With hybrid DFT (HSE06), we obtain for the O-site F dopant in amorphous InGaZnO (In/Ga/Zn = 2/1/3) (at an O site originally bonded to Ga at 1.87 Å, Zn at 1.97 Å, Zn at 2.02 Å, Zn at 2.20 Å) (remark: a learned potential made the glass; not checked against measurements; one site in one model) an incorporation energy of ½F2 into the O vacancy (initial charge 0, final charge +1, Fermi energy at the CBM, negative if exothermic) of -5.04 eV and an incorporation energy of ½F2 into the O vacancy (initial charge +2, final charge +1, Fermi energy at the CBM, negative if exothermic) of -4.16 eV.